Relaxed structures from a DFT study of these cases:
- a Ga dangling bond (backed by three N) with Mg in place of the Ga near the interface of Al2O3 on Al0.25Ga0.75N(0001)
- a Ga dangling bond (backed by three N) near the interface of Al2O3 on Al0.25Ga0.75N(0001)

They can include metastable forms and reference structures, such as a clean host or a free molecule. Learned potentials proposed many of the starting structures, and made any amorphous part.

A periodic cell (Al71Ga55H3MgN75O79), relaxed in r2SCAN:
284
Lattice="11.4785 0 0 -0.4415 11.47 0 -0.3357 -0.4538 23.5157" pbc="T T T"
N 3.487 0.892 0.014
N 5.575 3.183 0.043
N 2.527 4.001 0.118
N 10.949 4.797 0.114
N 7.844 5.499 0.074
N 0.795 10.098 0.062
N 0.351 1.686 0.203
N 8.722 2.402 0.16
N 4.706 6.296 0.207
N 6.916 8.599 0.189
N 6.532 0.17 0.321
N 1.732 7.087 0.279
N 10.038 7.848 0.329
N 3.944 9.337 0.255
N 9.107 10.926 0.331
Al 5.17 1.461 0.733
Ga 2.176 2.182 0.728
Ga 7.35 3.724 0.698
Ga 10.473 3.011 0.759
Ga 4.317 4.47 0.771
Ga 1.218 5.258 0.805
Ga 9.572 6.004 0.815
Ga 6.537 6.769 0.785
Al 3.482 7.581 0.848
Ga 2.559 10.63 0.762
Ga 10.949 11.343 0.812
Al 8.279 0.724 0.889
Ga 0.351 8.359 0.855
Ga 8.663 9.096 0.906
Al 5.661 9.843 0.866
N 5.166 1.397 2.677
N 2.147 2.173 2.703
N 10.508 2.974 2.712
N 7.393 3.729 2.695
N 4.31 4.494 2.729
N 6.518 6.804 2.74
N 3.392 7.566 2.735
N 2.545 10.674 2.724
N 8.234 0.688 2.767
N 1.234 5.309 2.758
N 9.607 6.019 2.768
N 0.388 8.312 2.796
N 8.719 9.097 2.823
N 5.655 9.899 2.753
N 10.939 11.376 2.756
Al 3.437 0.937 3.341
Ga 5.632 3.198 3.327
Ga 2.542 3.98 3.346
Al 6.498 0.189 3.353
Ga 0.359 1.702 3.36
Ga 8.728 2.477 3.368
Ga 10.945 4.751 3.385
Ga 7.826 5.507 3.364
Ga 4.746 6.289 3.355
Al 1.677 7.05 3.377
Ga 10.063 7.813 3.388
Ga 6.946 8.586 3.414
Ga 3.863 9.37 3.353
Ga 0.801 10.121 3.402
Ga 9.155 10.898 3.407
N 6.52 0.185 5.256
N 3.401 0.901 5.258
N 0.307 1.726 5.319
N 8.778 2.477 5.328
N 5.64 3.218 5.285
N 2.539 3.981 5.297
N 10.923 4.71 5.344
N 7.806 5.549 5.317
N 4.791 6.32 5.312
N 1.66 7.041 5.275
N 10.029 7.845 5.339
N 3.836 9.393 5.304
N 0.82 10.132 5.349
N 6.985 8.569 5.365
N 9.164 10.847 5.362
Ga 5.171 1.434 5.913
Ga 2.093 2.196 5.948
Ga 7.411 3.738 5.926
Ga 4.315 4.512 5.892
Ga 9.602 6.03 5.924
Al 6.526 6.812 5.914
Ga 3.425 7.586 5.918
Ga 0.343 8.331 5.942
Al 8.731 9.092 5.945
Ga 5.629 9.875 5.928
Al 2.547 10.637 5.93
Ga 11.383 -0.077 5.973
Ga 8.28 0.685 5.963
Al 10.5 2.962 5.956
Ga 1.219 5.26 5.952
N 4.266 4.502 7.832
N 6.53 6.815 7.801
N 8.754 9.104 7.841
N 2.567 10.611 7.83
N -0.058 -0.047 7.931
N 8.282 0.713 7.939
N 5.154 1.451 7.862
N 2.054 2.235 7.924
N 10.499 2.912 7.864
N 7.435 3.708 7.878
N 1.252 5.232 7.926
N 9.617 6.016 7.866
N 3.431 7.627 7.87
N 0.346 8.319 7.891
N 5.581 9.882 7.876
Ga 5.623 3.243 8.444
Ga 4.756 6.304 8.417
Ga 6.961 8.625 8.449
Ga 6.48 0.197 8.545
Ga 3.387 0.928 8.516
Al 0.328 1.695 8.549
Al 8.753 2.473 8.495
Al 2.571 3.976 8.48
Ga 10.91 4.727 8.509
Ga 7.839 5.533 8.47
Ga 1.679 7.057 8.509
Ga 10.058 7.794 8.514
Al 3.852 9.38 8.479
Ga 0.81 10.097 8.542
Ga 9.205 10.881 8.545
N 4.765 6.282 10.338
N 8.794 2.548 10.37
N 5.595 3.279 10.379
N 2.653 3.987 10.391
N 7.81 5.559 10.419
N 6.937 8.704 10.383
N 3.845 9.403 10.377
N 6.376 0.194 10.509
N 3.339 0.897 10.484
N 0.297 1.69 10.497
N 10.895 4.715 10.48
N 1.696 7.033 10.484
N 10.07 7.744 10.461
N 0.868 10.038 10.505
N 9.264 10.843 10.493
Mg 8.266 0.693 10.946
Ga 7.4 3.739 10.903
Ga 1.243 5.21 10.893
Ga 5.093 1.521 11.03
Al 10.464 2.958 11.041
Al 4.379 4.567 10.989
Ga 6.5 6.874 10.956
Ga 3.491 7.595 10.98
Ga 8.759 9.092 11.005
Al 5.577 9.902 10.991
Ga 2.072 2.239 11.063
Ga 0.343 8.257 11.144
Al 2.556 10.602 11.114
Ga -0.041 -0.193 11.18
Ga 9.544 6.003 11.176
O 7.324 3.348 12.735
O 1.174 4.999 12.727
O 6.599 7.314 12.732
O 5.354 9.873 12.739
O 4.731 4.76 12.757
O 3.868 7.468 12.787
O 9.064 8.939 12.832
O 4.72 2.034 12.852
O 10.409 3 12.873
O 2.598 10.786 12.917
O 1.869 2.434 12.986
O 9.005 6.08 13.021
O -0.24 10.712 12.989
O 0.237 7.876 13.054
Al 5.684 3.385 13.624
Al 8.158 7.621 13.558
Al 8.757 2.896 13.733
Al 0.522 3.568 13.664
Al 5.329 8.262 13.7
Al 3.98 6.024 13.811
Al 0.838 6.376 13.79
Al 4.174 10.692 13.819
Al 10.58 9.181 13.942
Al 3.31 2.169 13.989
Al 1.139 11.16 14.19
O 8.636 1.19 14.32
O -0.361 5.358 14.608
O 2.402 6.167 14.672
O 5.512 0.391 14.789
Al 9.339 5.695 14.816
O 6.967 8.542 14.756
O 4.158 3.527 14.86
O 5.104 6.753 14.925
O 4.245 9.28 14.869
O 3.062 0.719 15.021
O 0.406 0.812 15.004
O 9.598 7.593 14.996
Al 10.131 0.456 15.128
O 6.721 2.893 15.068
O 9.039 3.93 15.079
O 0.756 9.659 15.132
O 9.479 10.191 15.097
Al 7.031 1.062 15.367
O 0.866 3.358 15.395
O 7.524 5.835 15.533
Al 8.015 9.535 15.828
Al 6.509 7.224 16.017
Al 7.493 4.125 16.195
Al 4.482 0.759 16.349
Al -0.111 4.732 16.334
O 7.282 11.032 16.345
Al 2.345 6.351 16.439
Al 0.507 1.916 16.503
O 10.187 1.372 16.614
Al 4.336 3.861 16.6
Al 4.022 9.02 16.559
O 2.504 8.1 16.743
O 9.745 5.688 16.822
Al 0.987 9.128 16.783
O 0.736 6.126 16.909
Al 9.648 7.472 16.914
O 6.142 1.329 16.993
O 7.987 8.175 16.983
O 3.813 2.27 17.173
O 5.924 4.412 17.231
O 5.307 7.94 17.225
O 3.265 5.119 17.305
O 10.804 8.779 17.305
O 3.938 10.658 17.285
O -0.222 3.395 17.539
O 8.471 3.706 17.684
Al 7.156 0.283 17.888
O 1.417 1.26 17.91
Al 9.593 2.379 17.922
O 1.566 9.808 18.373
O 8.485 1.085 18.617
Al 9.081 5.245 18.563
Al 3.36 2.265 18.882
O 9.722 7.116 18.868
Al 5.061 7.581 18.949
Al 10.259 9.195 18.984
Al 1.495 -0.073 19.072
Al 5.904 4.556 19.055
O 5.888 10.711 19.058
O 2.117 3.566 19.212
Al 2.916 5.222 19.247
O 8.662 10.012 19.206
Al 4.065 10.573 19.199
O -0.653 10.908 19.192
Al 0.275 3.342 19.317
O 4.648 5.914 19.311
O 3.736 8.731 19.26
O 3.377 0.537 19.449
O 1.686 6.562 19.37
O 10.543 2.045 19.451
O 10.65 4.835 19.491
Al 1.938 8.37 19.531
Al 9.827 0.381 19.562
O 4.833 3.191 19.552
O 7.53 5.136 19.584
Al -0.182 6.569 19.693
Al 7.085 9.615 19.724
O 6.487 8.016 19.81
O 0.112 8.424 19.957
O 1.569 -0.333 21.014
O 6.712 1.983 21.235
O 0.538 3.508 21.209
O 3.038 5.033 21.173
O 3.971 10.538 21.178
O 9.282 0.527 21.29
O 2.04 8.598 21.349
O 3.406 2.205 21.409
O 5.792 4.683 21.439
Al 3.167 0.377 21.548
Al 5.239 2.856 21.455
O 8.927 3.765 21.473
Al 7.587 5.052 21.524
O 10.808 6.281 21.457
O 7.211 9.688 21.497
O 8.01 6.849 21.61
O 4.811 7.561 21.598
O 10.005 9.197 21.618
Al 0.462 9.528 21.625
Al 10.589 4.457 21.71
Al 8.33 2.037 21.781
Al 2.229 3.55 21.751
Al 6.614 7.997 21.758
Al 4.459 5.814 21.855
Al 3.663 8.931 21.905
Al 9.624 7.459 22.017
Al 8.731 10.395 22.029
H 0.01 1.21 22.696
H 6.228 -0.301 22.811
H 1.36 6.656 22.773

A periodic cell (Al71Ga55H3MgN75O79, charge +1, net moment 1 μB), relaxed in r2SCAN:
284
Lattice="11.4785 0 0 -0.4415 11.47 0 -0.3357 -0.4538 23.5157" pbc="T T T"
N 3.487 0.888 0.017
N 5.575 3.179 0.047
N 2.527 3.999 0.12
N 10.948 4.795 0.11
N 7.844 5.496 0.075
N 0.797 10.095 0.064
N 0.351 1.684 0.202
N 8.72 2.401 0.159
N 4.71 6.292 0.206
N 6.919 8.596 0.191
N 6.533 0.167 0.321
N 1.734 7.084 0.279
N 10.039 7.846 0.331
N 3.946 9.334 0.255
N 9.109 10.924 0.333
Al 5.17 1.458 0.729
Ga 2.177 2.179 0.722
Ga 7.347 3.723 0.691
Ga 10.472 3.01 0.751
Ga 4.318 4.469 0.766
Ga 1.217 5.257 0.799
Ga 9.572 6.003 0.809
Ga 6.538 6.767 0.781
Al 3.485 7.579 0.843
Ga 2.561 10.626 0.758
Ga 10.951 11.34 0.808
Al 8.279 0.721 0.886
Ga 0.352 8.357 0.851
Ga 8.664 9.095 0.902
Al 5.663 9.84 0.862
N 5.168 1.392 2.679
N 2.148 2.169 2.702
N 10.509 2.971 2.71
N 7.394 3.725 2.695
N 4.312 4.491 2.728
N 6.522 6.8 2.74
N 3.397 7.561 2.735
N 2.548 10.669 2.724
N 8.237 0.684 2.767
N 1.237 5.305 2.756
N 9.611 6.015 2.767
N 0.391 8.309 2.796
N 8.722 9.094 2.822
N 5.659 9.894 2.753
N 10.943 11.373 2.755
Al 3.44 0.931 3.339
Ga 5.635 3.19 3.324
Ga 2.544 3.973 3.342
Al 6.502 0.184 3.35
Ga 0.362 1.697 3.358
Ga 8.732 2.472 3.365
Ga 10.95 4.746 3.382
Ga 7.831 5.501 3.36
Ga 4.751 6.284 3.352
Al 1.682 7.046 3.375
Ga 10.068 7.809 3.385
Ga 6.95 8.582 3.41
Ga 3.868 9.366 3.35
Ga 0.806 10.117 3.399
Ga 9.16 10.895 3.403
N 6.524 0.182 5.255
N 3.404 0.898 5.258
N 0.311 1.722 5.317
N 8.781 2.473 5.327
N 5.643 3.213 5.283
N 2.542 3.977 5.295
N 10.928 4.706 5.343
N 7.812 5.544 5.315
N 4.795 6.315 5.31
N 1.664 7.037 5.275
N 10.034 7.842 5.338
N 3.84 9.389 5.303
N 0.823 10.129 5.348
N 6.989 8.566 5.364
N 9.167 10.845 5.36
Ga 5.173 1.429 5.912
Ga 2.096 2.193 5.948
Ga 7.413 3.735 5.926
Ga 4.317 4.51 5.891
Ga 9.605 6.029 5.924
Al 6.529 6.81 5.912
Ga 3.428 7.583 5.917
Ga 0.346 8.33 5.941
Al 8.733 9.091 5.942
Ga 5.632 9.872 5.926
Al 2.55 10.634 5.931
Ga 11.385 -0.079 5.972
Ga 8.282 0.683 5.961
Al 10.503 2.96 5.957
Ga 1.222 5.258 5.953
N 4.273 4.495 7.83
N 6.536 6.809 7.799
N 8.761 9.099 7.84
N 2.572 10.605 7.83
N -0.053 -0.051 7.931
N 8.288 0.707 7.935
N 5.16 1.444 7.861
N 2.061 2.229 7.923
N 10.506 2.908 7.864
N 7.441 3.702 7.876
N 1.257 5.228 7.925
N 9.622 6.012 7.865
N 3.437 7.621 7.867
N 0.353 8.315 7.89
N 5.588 9.877 7.875
Ga 5.63 3.235 8.446
Ga 4.763 6.296 8.419
Ga 6.488 0.19 8.549
Ga 3.393 0.921 8.52
Al 8.763 2.467 8.498
Al 2.578 3.969 8.484
Ga 10.916 4.721 8.513
Ga 7.846 5.526 8.474
Ga 1.686 7.051 8.512
Ga 10.066 7.789 8.518
Ga 6.969 8.617 8.451
Al 3.858 9.373 8.482
Ga 0.817 10.092 8.546
Ga 9.212 10.877 8.548
Al 0.337 1.691 8.553
N 4.772 6.276 10.336
N 8.803 2.54 10.369
N 5.601 3.272 10.376
N 2.659 3.982 10.392
N 7.816 5.552 10.419
N 6.944 8.698 10.382
N 3.849 9.397 10.376
N 6.384 0.188 10.508
N 3.345 0.893 10.484
N 0.305 1.686 10.498
N 10.901 4.714 10.479
N 1.703 7.03 10.481
N 10.078 7.74 10.462
N 0.872 10.032 10.505
N 9.272 10.837 10.493
Ga 7.405 3.731 10.908
Ga 1.249 5.207 10.899
Mg 8.271 0.69 10.97
Ga 5.097 1.517 11.037
Al 10.471 2.955 11.049
Al 4.386 4.561 10.995
Ga 6.503 6.867 10.964
Ga 3.497 7.591 10.987
Ga 8.76 9.089 11.015
Al 5.58 9.897 10.998
Ga 2.078 2.237 11.075
Al 2.561 10.598 11.119
Ga -0.034 -0.192 11.192
Ga 9.548 5.999 11.188
Ga 0.349 8.254 11.155
O 7.332 3.328 12.732
O 1.185 5 12.726
O 6.609 7.316 12.733
O 5.358 9.873 12.741
O 4.721 2.033 12.85
O 4.75 4.759 12.754
O 3.879 7.462 12.787
O 9.075 8.932 12.833
O 10.415 2.998 12.875
O 2.603 10.775 12.915
O 1.871 2.434 12.989
O 9.012 6.074 13.021
O -0.233 10.713 12.993
O 0.246 7.869 13.053
Al 5.691 3.379 13.628
Al 8.166 7.616 13.569
Al 8.763 2.889 13.741
Al 0.523 3.577 13.676
Al 5.336 8.262 13.708
Al 3.993 6.018 13.815
Al 0.85 6.373 13.797
Al 4.177 10.695 13.825
Al 3.312 2.17 13.995
Al 10.59 9.174 13.956
Al 1.149 11.152 14.197
O 8.651 1.185 14.329
O -0.35 5.34 14.601
O 2.414 6.163 14.671
O 5.528 0.39 14.787
Al 9.349 5.688 14.821
O 6.976 8.542 14.758
O 4.165 3.532 14.853
O 5.115 6.753 14.926
O 4.252 9.28 14.872
O 3.078 0.704 15.011
O 0.424 0.8 15.025
O 9.613 7.587 14.993
Al 10.145 0.451 15.144
O 6.731 2.891 15.066
O 9.047 3.926 15.082
O 0.758 9.645 15.127
O 9.486 10.187 15.099
Al 7.044 1.06 15.372
O 0.88 3.353 15.402
O 7.534 5.835 15.529
Al 8.021 9.535 15.834
Al 6.519 7.222 16.021
Al 7.499 4.125 16.195
Al 4.499 0.755 16.346
Al -0.1 4.732 16.338
Al 2.357 6.352 16.439
O 7.293 11.033 16.353
Al 0.521 1.919 16.517
O 10.206 1.367 16.63
Al 4.342 3.862 16.596
Al 4.032 9.021 16.563
O 2.515 8.099 16.745
O 9.754 5.683 16.819
Al 0.993 9.118 16.782
O 0.74 6.139 16.892
Al 9.657 7.467 16.916
O 6.151 1.331 16.993
O 7.996 8.17 16.983
O 3.817 2.267 17.15
O 5.929 4.414 17.226
O 5.316 7.939 17.227
O 3.267 5.114 17.306
O 10.809 8.778 17.303
O 3.947 10.659 17.288
O -0.214 3.399 17.545
O 8.476 3.707 17.685
Al 7.161 0.285 17.894
O 1.454 1.291 17.944
Al 9.596 2.38 17.928
O 1.569 9.807 18.371
O 8.488 1.087 18.623
Al 9.082 5.244 18.565
Al 3.315 2.249 18.843
O 9.726 7.108 18.866
Al 5.897 4.549 19.049
Al 5.066 7.579 18.95
Al 10.268 9.203 18.978
Al 1.504 -0.077 19.082
O 5.895 10.71 19.063
O 2.111 3.574 19.217
Al 2.919 5.22 19.248
O 8.671 10.012 19.215
Al 4.074 10.573 19.203
O -0.646 10.916 19.179
Al 0.277 3.341 19.324
O 4.649 5.914 19.315
O 3.741 8.73 19.265
O 1.685 6.562 19.366
O 3.383 0.533 19.459
O 10.545 2.047 19.456
O 4.811 3.187 19.539
O 10.647 4.831 19.505
Al 1.942 8.368 19.529
Al 9.832 0.383 19.564
O 7.526 5.132 19.581
Al -0.18 6.57 19.696
Al 7.092 9.613 19.725
O 6.492 8.014 19.812
O 0.113 8.428 19.958
O 1.571 -0.338 21.016
O 6.705 1.978 21.235
O 0.537 3.501 21.217
O 3.035 5.034 21.177
O 3.977 10.536 21.184
O 9.284 0.528 21.293
O 3.406 2.202 21.424
Al 5.226 2.851 21.428
O 5.789 4.674 21.436
O 2.042 8.592 21.35
Al 3.171 0.376 21.543
O 8.923 3.762 21.474
Al 7.584 5.048 21.512
O 10.813 6.284 21.462
O 7.215 9.685 21.5
O 8.012 6.843 21.613
O 4.815 7.558 21.602
O 10.01 9.197 21.625
Al 0.464 9.522 21.622
Al 2.23 3.547 21.747
Al 10.587 4.458 21.695
Al 8.327 2.035 21.774
Al 4.462 5.811 21.848
Al 6.617 7.994 21.754
Al 3.666 8.927 21.9
Al 9.625 7.458 22.016
Al 8.734 10.394 22.027
H 0.009 1.209 22.695
H 6.229 -0.302 22.811
H 1.363 6.655 22.774

A periodic cell (Al71Ga55H3MgN75O79, charge +2), relaxed in r2SCAN:
284
Lattice="11.4785 0 0 -0.4415 11.47 0 -0.3357 -0.4538 23.5157" pbc="T T T"
N 3.482 0.889 0.018
N 5.573 3.178 0.057
N 2.524 3.999 0.118
N 10.942 4.796 0.106
N 7.84 5.495 0.077
N 0.795 10.095 0.066
N 0.346 1.686 0.201
N 8.713 2.404 0.161
N 4.708 6.293 0.203
N 6.917 8.596 0.191
N 6.528 0.168 0.322
N 1.731 7.085 0.277
N 10.035 7.847 0.331
N 3.943 9.335 0.253
N 9.106 10.927 0.333
Al 5.164 1.456 0.729
Ga 2.173 2.178 0.718
Ga 10.466 3.012 0.747
Ga 7.34 3.726 0.691
Ga 4.311 4.476 0.759
Ga 1.211 5.261 0.793
Ga 9.566 6.007 0.805
Ga 6.534 6.772 0.778
Al 3.483 7.582 0.838
Ga 0.348 8.359 0.848
Ga 2.558 10.626 0.754
Ga 10.947 11.34 0.804
Al 8.273 0.722 0.884
Ga 8.66 9.098 0.899
Al 5.659 9.841 0.858
N 5.167 1.39 2.682
N 2.145 2.167 2.7
N 10.507 2.971 2.709
N 7.393 3.724 2.698
N 4.311 4.49 2.724
N 6.523 6.798 2.738
N 3.398 7.559 2.732
N 2.547 10.667 2.724
N 8.236 0.683 2.768
N 1.236 5.304 2.752
N 9.611 6.015 2.766
N 0.391 8.308 2.795
N 8.722 9.093 2.821
N 5.658 9.892 2.752
N 10.942 11.372 2.754
Al 3.439 0.928 3.339
Ga 5.632 3.185 3.323
Ga 2.542 3.969 3.338
Ga 4.752 6.282 3.348
Ga 3.868 9.364 3.348
Al 6.501 0.182 3.35
Ga 0.361 1.696 3.357
Ga 8.731 2.469 3.366
Ga 10.95 4.743 3.381
Ga 7.832 5.499 3.36
Al 1.682 7.045 3.373
Ga 10.069 7.809 3.383
Ga 6.951 8.581 3.408
Ga 0.806 10.116 3.398
Ga 9.161 10.894 3.401
N 6.524 0.181 5.256
N 3.404 0.897 5.257
N 0.311 1.721 5.316
N 8.781 2.472 5.327
N 5.643 3.212 5.282
N 2.542 3.976 5.29
N 10.929 4.705 5.341
N 7.814 5.543 5.314
N 4.795 6.313 5.306
N 1.664 7.036 5.274
N 10.035 7.84 5.336
N 3.84 9.388 5.302
N 0.823 10.128 5.346
N 6.989 8.565 5.362
N 9.168 10.844 5.358
Ga 5.172 1.428 5.913
Ga 2.096 2.192 5.949
Ga 7.413 3.734 5.926
Ga 4.316 4.51 5.891
Ga 9.606 6.03 5.924
Al 6.528 6.81 5.91
Ga 3.428 7.583 5.915
Ga 0.345 8.33 5.941
Al 8.733 9.091 5.941
Ga 5.632 9.871 5.926
Al 2.549 10.634 5.931
Ga 11.385 -0.08 5.973
Ga 8.281 0.682 5.961
Al 10.504 2.959 5.959
Ga 1.222 5.259 5.953
N 4.275 4.492 7.827
N 6.539 6.806 7.798
N 8.764 9.097 7.84
N 2.574 10.602 7.83
N -0.051 -0.054 7.93
N 8.29 0.703 7.933
N 5.163 1.441 7.861
N 2.065 2.227 7.922
N 10.51 2.906 7.864
N 7.443 3.699 7.875
N 1.26 5.225 7.922
N 9.625 6.01 7.864
N 3.439 7.617 7.864
N 0.356 8.312 7.889
N 5.591 9.874 7.873
Ga 5.634 3.23 8.447
Ga 4.765 6.291 8.42
Ga 3.396 0.918 8.523
Al 8.768 2.463 8.5
Al 2.58 3.964 8.487
Ga 10.92 4.718 8.517
Ga 7.848 5.522 8.477
Ga 1.69 7.047 8.513
Ga 10.069 7.786 8.52
Ga 6.973 8.613 8.453
Al 3.861 9.368 8.483
Ga 0.819 10.089 8.549
Ga 6.493 0.186 8.553
Al 0.341 1.689 8.557
Ga 9.215 10.874 8.55
N 4.775 6.273 10.334
N 8.807 2.536 10.369
N 5.605 3.269 10.374
N 2.662 3.981 10.392
N 7.819 5.548 10.418
N 6.947 8.694 10.38
N 3.85 9.394 10.374
N 6.387 0.186 10.507
N 3.347 0.89 10.484
N 0.309 1.684 10.499
N 10.903 4.713 10.478
N 1.706 7.028 10.478
N 10.082 7.737 10.462
N 0.872 10.029 10.506
N 9.276 10.835 10.493
Ga 7.407 3.727 10.911
Ga 1.252 5.206 10.904
Mg 8.271 0.691 10.99
Ga 5.099 1.516 11.042
Al 4.388 4.558 10.999
Ga 6.504 6.864 10.971
Ga 3.499 7.591 10.993
Ga 8.759 9.089 11.022
Al 5.58 9.895 11.003
Ga 2.082 2.236 11.084
Al 10.474 2.954 11.056
Al 2.563 10.596 11.124
Ga -0.031 -0.19 11.202
Ga 9.549 5.998 11.196
Ga 0.352 8.253 11.163
O 7.337 3.319 12.729
O 1.191 5.001 12.727
O 6.614 7.318 12.733
O 5.358 9.873 12.742
O 4.721 2.034 12.848
O 4.762 4.761 12.751
O 3.885 7.457 12.787
O 9.081 8.928 12.833
O 10.417 2.998 12.876
O 2.604 10.769 12.914
O 1.871 2.435 12.992
O 9.014 6.072 13.022
O -0.229 10.715 12.995
O 0.25 7.867 13.051
Al 5.695 3.378 13.629
Al 8.17 7.615 13.576
Al 8.766 2.887 13.747
Al 0.522 3.584 13.683
Al 5.339 8.264 13.714
Al 4 6.013 13.819
Al 0.857 6.373 13.802
Al 4.176 10.697 13.829
Al 3.313 2.171 13.997
Al 10.595 9.17 13.967
Al 1.154 11.149 14.202
O 8.661 1.184 14.334
O -0.345 5.333 14.597
O 2.421 6.163 14.672
O 5.537 0.391 14.783
O 4.168 3.54 14.845
Al 9.354 5.687 14.824
O 6.98 8.544 14.759
O 5.121 6.754 14.926
O 4.253 9.281 14.873
O 3.088 0.696 15.003
O 0.434 0.794 15.042
O 9.621 7.586 14.991
O 6.738 2.892 15.063
O 9.052 3.926 15.084
O 0.757 9.637 15.124
O 9.488 10.186 15.1
Al 10.152 0.449 15.155
Al 7.051 1.06 15.374
O 0.886 3.352 15.408
O 7.54 5.838 15.524
Al 8.021 9.538 15.838
Al 6.523 7.223 16.024
Al 7.501 4.128 16.193
Al 4.51 0.754 16.341
Al -0.097 4.735 16.341
Al 2.361 6.355 16.44
O 7.298 11.036 16.358
Al 0.526 1.925 16.527
O 10.215 1.365 16.643
Al 4.342 3.866 16.59
Al 4.035 9.024 16.565
O 2.52 8.101 16.749
O 9.758 5.683 16.818
Al 0.995 9.114 16.782
O 0.741 6.148 16.883
Al 9.661 7.466 16.917
O 6.154 1.335 16.991
O 8 8.17 16.983
O 3.815 2.267 17.128
O 5.928 4.42 17.216
O 5.318 7.941 17.229
O 3.265 5.112 17.307
O 10.809 8.78 17.303
O 3.95 10.663 17.289
O -0.213 3.405 17.551
O 8.474 3.711 17.685
Al 7.16 0.289 17.896
Al 9.594 2.385 17.931
O 1.48 1.316 17.968
O 1.568 9.811 18.369
O 8.483 1.095 18.63
Al 9.078 5.248 18.565
Al 3.262 2.235 18.801
O 9.725 7.104 18.865
Al 5.888 4.551 19.036
Al 5.065 7.582 18.95
Al 10.271 9.214 18.973
Al 1.507 -0.078 19.09
O 5.896 10.714 19.065
O 2.101 3.582 19.223
Al 2.916 5.222 19.247
O 8.673 10.018 19.223
Al 4.076 10.577 19.204
O -0.646 10.928 19.17
Al 0.27 3.345 19.329
O 4.646 5.917 19.318
O 3.741 8.734 19.27
O 1.68 6.564 19.364
O 3.383 0.534 19.465
O 10.542 2.05 19.459
O 4.793 3.189 19.522
O 10.637 4.831 19.52
Al 1.941 8.37 19.527
Al 9.83 0.388 19.565
O 7.516 5.132 19.578
Al -0.183 6.575 19.698
Al 7.092 9.615 19.725
O 6.491 8.016 19.813
O 0.109 8.434 19.958
O 1.567 -0.337 21.019
O 6.686 1.975 21.249
O 0.529 3.498 21.222
O 3.029 5.037 21.178
O 3.978 10.54 21.188
O 9.278 0.533 21.295
O 3.404 2.205 21.435
Al 5.204 2.857 21.386
O 5.782 4.669 21.437
O 2.039 8.592 21.351
Al 3.171 0.378 21.537
O 8.911 3.763 21.474
Al 7.575 5.049 21.5
O 10.813 6.29 21.465
O 7.212 9.686 21.502
O 8.008 6.841 21.615
O 4.814 7.56 21.605
O 10.008 9.2 21.631
Al 0.462 9.521 21.619
Al 2.224 3.549 21.738
Al 10.578 4.462 21.679
Al 6.615 7.996 21.748
Al 8.318 2.037 21.77
Al 4.458 5.813 21.839
Al 3.664 8.929 21.894
Al 9.62 7.461 22.012
Al 8.731 10.397 22.023
H 0.004 1.212 22.694
H 6.222 -0.302 22.811
H 1.359 6.657 22.771
